slab model of the tetragonal Hf0.5Zr0.5O2 (112) surface (P42/nmc, free-standing, 8 cation layers), orientation given in the axes of a 3.6 × 3.6 × 5.2 Å cell, Hf planes alternating with Zr planes, 2 H2O per surface, in-plane cell area 37 Å²
functional: r2SCAN on r2SCAN+rVV10 geometries
remark: the same calculation in r2SCAN+rVV10 missed its lab check; it may have no barrier to the lower form; rough, as the bare film leaves this phase; only metastable
reaction energy per H2O taken up by the bare film (negative if exothermic): -1.515 eV

a free-standing (001) film of 6 cation layers cut from polar orthorhombic (Pca21) ZrO2, polar axis c, 1×2 cell, with 2 × (OH⁻ added on the positive face and H⁺ added on the negative face) per 53 Å² cell
functional: r2SCAN on r2SCAN+rVV10 geometries
remark: not checked against measurements; rough, as the bare film leaves this phase
energy of reaction of the pristine film with H2O, per charge pair formed on its faces (negative if exothermic): -1.503 eV